Calculated properties

As1 Cl1 Te1 (#186) / LDA / elastic modulus C13 20.04 GPa / elastic modulus C33 42.40 GPa / elastic modulus C44 16.00 GPa / Poisson's ratio (Voigt–Reuss–Hill average) 0.261
Sr2HgF6 (Immm) / PBEsol / bulk modulus B0 81 GPa
Cd3 Cs1 Li1 O4 (#8) / PBEsol / electron effective mass m* 0.23 m_0
In2GaNAs2 (I-4m2) / PET-MAD-S 1.6 (machine-learned potential) / bulk modulus B0 77 GPa